First-principles data

Calculations on H hopping between interstitial positions in AuAl2 [Fm-3m] (in H2 at 1 bar, quantum tunnelling not included, treated as a dilute solid solution with no compound phases) with PBEsol + harmonic transition-state theory on rescaled r2SCAN geometries and vibrations (remark: not checked against measurements; rough, as the barrier is comparable to kT) yield a log10 permeability in atoms/(m·s) at 100 °C of 5.8, a log10 permeability in atoms/(m·s) at 400 °C of 11.7 and a log10 permeability in atoms/(m·s) at 800 °C of 14.4.
Calculations on a Ga atom (bonded to 4 O; 2.95 Å from the defect) at interstitial H (charge -1; as a hydroxyl; nearest metals Ga at 2.4 Å, Zn at 2.7 Å, In at 2.7 Å, In at 2.9 Å and Ga at 2.9 Å) in InGaZnO4 (amorphous, low density, 4.75 g/cm³) with DFT (r2SCAN) (remark: such values missed their lab check; a learned potential made the glass; it may ionize in a larger cell; metals trap two of the electrons, and in HSE06 such forms are almost never as stable as charge +1) yield a gallium-71 quadrupolar coupling C_Q of 20.0 MHz and a quadrupole asymmetry parameter η of 0.66.
With r2SCAN+rVV10 + spin-orbit coupling, we obtain for Ir_Pt point defect in suspended monolayer 1T-PtS2 (remark: such values missed their lab check) an ε(+1/0) − Ev of -0.20 eV, an Ec − ε(+1/0) of 2.22 eV, an ε(+1/0) − E_vac of -6.80 eV, an ε(0/-1) − Ev of 0.96 eV, an Ec − ε(0/-1) of 1.05 eV and an ε(0/-1) − E_vac of -5.64 eV.
Calculations on an S atom (bonded to 2 O, and to O of the surface) of intact adsorbed SO2 on Ir(111), with a quarter layer of O in fcc hollows (2×2) (coverage 0.98 per nm²) with PBEsol ΔSCF on r2SCAN+rVV10 geometries (remark: a bond of the surface opens) yield an EB(S 2p3/2) (EF = 0, calibrated to one experimental line) of 165.46 eV.